First-principles data

Calculations on sulvanite-type Cu3NbTe4 (temperature: 600, bands: hse06, carriers: holes, doping: 19) with strained cells' stresses (r2SCAN) yield a longitudinal modulus, as AMSET was given it of 65 GPa. Calculations on ordered KTe0.5Se1.5 (P21/c) with strained cells' stresses (r2SCAN+rVV10) yield a longitudinal modulus, as AMSET was given it of 21 GPa. Calculations on ordered PbSe0.5S0.5 (R-3m) with strained cells' stresses (r2SCAN+rVV10) yield a longitudinal modulus, as AMSET was given it of 99 GPa. With strained cells' stresses (r2SCAN), we obtain for MgAl2GeN4 (I-42m) a longitudinal modulus, as AMSET was given it of 336 GPa. Calculations on K2Te3 (Pnma) (temperature: 600, bands: hse06, carriers: electrons, doping: 19) with strained cells' stresses (r2SCAN+rVV10) yield a longitudinal modulus, as AMSET was given it of 31 GPa. With strained cells' stresses (r2SCAN), we obtain for cubic spinel AgIn5S8 (F-43m) a longitudinal modulus, as AMSET was given it of 103 GPa. Calculations on ordered AgInTe1.5S0.5 (C2) with strained cells' stresses (r2SCAN+rVV10) yield a longitudinal modulus, as AMSET was given it of 63 GPa. Calculations on ScVNi2Sn2 (R3m) with strained cells' stresses (r2SCAN) yield a longitudinal modulus, as AMSET was given it of 213 GPa. With strained cells' stresses (r2SCAN+rVV10), we obtain for Cd3BeS4 (I-42m) a longitudinal modulus, as AMSET was given it of 103 GPa. Calculations on CsSb2S4 (P-1) with strained cells' stresses (r2SCAN+rVV10) yield a longitudinal modulus, as AMSET was given it of 39 GPa. Calculations on ordered Mg0.5Cd0.5SiP2 (I-4) (temperature: 600, carriers: electrons, doping: 19) with r²SCAN yield a longitudinal modulus, as AMSET was given it of 135 GPa. Calculations on Li2SiSe3 (Cmc21) with strained cells' stresses (r2SCAN) yield a longitudinal modulus, as AMSET was given it of 52 GPa. Calculations on BaGe2 (Pnma) with strained cells' stresses (r2SCAN+rVV10) yield a longitudinal modulus, as AMSET was given it of 63 GPa. With strained cells' stresses (r2SCAN), we obtain for Zn3SeS2 (Cc) (temperature: 900, bands: hse06, carriers: holes, doping: 19) a longitudinal modulus, as AMSET was given it of 119 GPa. Calculations on AlS (P63/mmc) with strained cells' stresses (r2SCAN+rVV10) yield a longitudinal modulus, as AMSET was given it of 64 GPa. Calculations on MgHg2Cd2Te5 (I-4m2) with strained cells' stresses (r2SCAN+rVV10) yield a longitudinal modulus, as AMSET was given it of 60 GPa. With strained cells' stresses (r2SCAN+rVV10), we obtain for Be4Te3Se (P-43m) (temperature: 300, bands: hse06, carriers: electrons, doping: 19) a longitudinal modulus, as AMSET was given it of 126 GPa. With strained cells' stresses (r2SCAN+rVV10), we obtain for ordered CdTe0.5Se0.5 (P-4m2) a longitudinal modulus, as AMSET was given it of 66 GPa. Calculations on Te2O5 (P21) with strained cells' stresses (r2SCAN) yield a longitudinal modulus, as AMSET was given it of 112 GPa. With strained cells' stresses (r2SCAN), we obtain for MgCd2O3 (Cmc21) a longitudinal modulus, as AMSET was given it of 145 GPa. Calculations on Na2SiS3 (Cmc21) with strained cells' stresses (r2SCAN) yield a longitudinal modulus, as AMSET was given it of 49 GPa. Calculations on rhombohedral Bi2Te3 (R-3m) (temperature: 300, bands: hse06, carriers: holes, doping: 19) with strained cells' stresses (r2SCAN+D4) yield a longitudinal modulus, as AMSET was given it of 49 GPa. Calculations on half-Heusler TaRhSn with strained cells' stresses (r2SCAN) yield a longitudinal modulus, as AMSET was given it of 283 GPa. Calculations on KGaSb4 (Pnma) with strained cells' stresses (r2SCAN+rVV10) yield a longitudinal modulus, as AMSET was given it of 51 GPa. Calculations on RbF·H2O (Pnma) with strained cells' stresses (r2SCAN) yield a longitudinal modulus, as AMSET was given it of 34 GPa. Calculations on YVO4 (I41/amd) (temperature: 900, bands: hse06, carriers: electrons, doping: 19) with strained cells' stresses (r2SCAN) yield a longitudinal modulus, as AMSET was given it of 210 GPa. Calculations on ordered Mg0.25Cd0.25Zn0.5Te (I-42m) with strained cells' stresses (r2SCAN) yield a longitudinal modulus, as AMSET was given it of 68 GPa. With strained cells' stresses (r2SCAN+rVV10), we obtain for Cu2GaBS4 (I-4) a longitudinal modulus, as AMSET was given it of 172 GPa. Calculations on Lu2MoO6 (C2/c) with strained cells' stresses (r2SCAN) yield a longitudinal modulus, as AMSET was given it of 215 GPa. With strained cells' stresses (r2SCAN+rVV10), we obtain for Sr2Bi2Te5 (P-3m1) (temperature: 600, carriers: electrons, doping: 19) a longitudinal modulus, as AMSET was given it of 59 GPa. Calculations on Lu2CdSe4 (Fd-3m) with strained cells' stresses (r2SCAN+rVV10) yield a longitudinal modulus, as AMSET was given it of 90 GPa. Calculations on ZnBeTe2 (P-4m2) with strained cells' stresses (r2SCAN) yield a longitudinal modulus, as AMSET was given it of 97 GPa.